Calculated properties

[RPBE//rev-vdW-DF2] *Mo(CH2CHCHCH2)3 → *Mo(CH2CHCHCH2)2 + *CH2CHCHCH2 on Mo(110) (CH2CHCHCH2 precoverage 1.7 nm⁻²), 1.75 nm² cell (remark: the barrier may be far too high, as the path may not begin at the reactant's lowest pose; a lower path, on which other bonds change too, may exist; any barrier to entering the layer is left out; only an estimate, as no saddle converged): energy of the activated complex relative to the reactant in the gas phase = 1.54 eV